Simulation summary

CaZrSb2 in R3m
functional: HSE
density of states within about 0.2 eV of the Fermi level: 0.222 states/eV per atom
mean Fermi velocity: 5.590 10⁵ m/s

Zn3CdSSe3 in R3m
functional: r2SCAN+SOC
remark: doubtful
density of states within about 0.2 eV of the Fermi level: 0.199 states/eV per atom

Hf2S3Te in P3m1
functional: DFT-LDA
density of states within about 0.2 eV of the Fermi level: 0.243 states/eV per atom

TaTi2SiC4 in P3m1, -2.4% [0001] uniaxial strain, lateral dimensions fixed
functional: r²SCAN
density of states within about 0.2 eV of the Fermi level: 0.252 states/eV per atom
energy relative to the unstrained cell: 6.963 meV/atom
uniaxial stress, positive in tension: -7.373 GPa

SnPbSi in P-3m1, at the lattice parameters of SnGeSi
functional: GGA-PBEsol
density of states within about 0.2 eV of the Fermi level: 0.403 states/eV per atom

HfTiAl6 in P-6m2
functional: HSE
density of states within about 0.2 eV of the Fermi level: 0.417 states/eV per atom

Nb4CN in P-3m1
functional: GGA-PBEsol
density of states within about 0.2 eV of the Fermi level: 0.404 states/eV per atom
shear modulus (Hill average): 116.2 GPa
Young's modulus (Hill average): 300.5 GPa
elastic constant C11: 435.8 GPa
elastic constant C12: 139.1 GPa
elastic constant C13: 151.4 GPa

NbCuZn in P-6m2
functional: vdW-DF3-opt1
density of states within about 0.2 eV of the Fermi level: 0.625 states/eV per atom
mean Fermi velocity: 3.391 10⁵ m/s

SrAuGa3 in I4mm
functional: SCAN
density of states within about 0.2 eV of the Fermi level: 0.331 states/eV per atom

LaPdSi in I41md
functional: r2SCAN+SOC
density of states within about 0.2 eV of the Fermi level: 0.568 states/eV per atom

TaPt in Pmma
functional: r2SCAN+SOC
density of states within about 0.2 eV of the Fermi level: 0.760 states/eV per atom
mean Fermi velocity: 3.893 10⁵ m/s

TaPd2Ni in P4/mmm, ε_biax = -3.6% in the (001) plane, all other strains zero
functional: WC
density of states within about 0.2 eV of the Fermi level: 1.620 states/eV per atom
mean Fermi velocity: 1.909 10⁵ m/s
largest spin moment on one atom: 0.000 μB
spin polarisation near the Fermi level: 5.45 %

Pt2NiRu5 in I4/mmm, at the lattice parameters of Co2NiRu5
functional: WC
density of states within about 0.2 eV of the Fermi level: 1.165 states/eV per atom

Ti4ZrN4 in I4/m, under biaxial strain of -3% in the (001) plane
functional: rev-vdW-DF2
remark: doubtful: the average over energy may be far from the value at the Fermi level itself, and can even change the other way
density of states within about 0.2 eV of the Fermi level: 0.497 states/eV per atom

CSi7 in Cm
functional: optB86b-vdW
density of states within about 0.2 eV of the Fermi level: 0.047 states/eV per atom

Rh3Ir in Pm-3m
functional: TPSS
density of states within about 0.2 eV of the Fermi level: 1.272 states/eV per atom
mean Fermi velocity: 5.069 10⁵ m/s